- NiGe [#221]: PBEsol D(E) averaged from about 0.2 eV below to about 0.2 eV above EF 0.486 states/eV per atom, Fermi velocity averaged over the Fermi surface 6.632 10⁵ m/s, Hill-averaged shear modulus GH 17.52 GPa, isotropic Young's modulus in the Voigt–Reuss–Hill (VRH) scheme 50.66 GPa, C11 180.0 GPa, C12 142.4 GPa
- Ni2TiSb [#194]: LDA D(E) averaged from about 0.2 eV below to about 0.2 eV above EF 0.733 states/eV per atom
- PbSiCSn [Pmm2], -1% uniaxial strain along [010]: LDA D(E) averaged from about 0.2 eV below to about 0.2 eV above EF 0.265 states/eV per atom, Fermi velocity averaged over the Fermi surface 8.919 10⁵ m/s
- FeCl2 [#166], +0.75% biaxial strain in the (0001) plane: rev-vdW-DF2 D(E) averaged from about 0.2 eV below to about 0.2 eV above EF 0.838 states/eV per atom, Fermi velocity averaged over the Fermi surface 1.437 10⁵ m/s, spin polarisation in the vicinity of the Fermi level -100 %, highest spin moment of any atom 3.502 Bohr magnetons, ΔE vs. the undeformed cell 0.483 meV atom⁻¹, average of the two in-plane principal stresses (tension taken as positive) 0.648 GPa; vs expt.: unstrained FeCl2 (hexagonal, R-3m): ordered moment 4.4 μB (for Fe, neutron diffraction)
- NbCu2N2Br [#187], +4.5% biaxial strain in the (10-10) plane: r2SCAN D(E) averaged from about 0.2 eV below to about 0.2 eV above EF 0.693 states/eV per atom
- ScAuGe [P63mc]: PBEsol (remark: doubtful: the average over energy may be far from the value at the Fermi level itself, and can even change the other way) D(E) averaged from about 0.2 eV below to about 0.2 eV above EF 0.295 states/eV per atom
- Ni3Si5As [#156]: PBEsol D(E) averaged from about 0.2 eV below to about 0.2 eV above EF 0.239 states/eV per atom
- FeV6Ge [#200]: revTPSS D(E) averaged from about 0.2 eV below to about 0.2 eV above EF 0.945 states/eV per atom